When Ba2ZnWO6 (Fm-3m) (on the r2SCAN structure) is calculated with r2SCANh, the calculated direct band gap is 4.34 eV.
We ran optB86b-vdW on cristobalite-type boron phosphate (I-4) and found that its calculated direct band gap is 7.69 eV.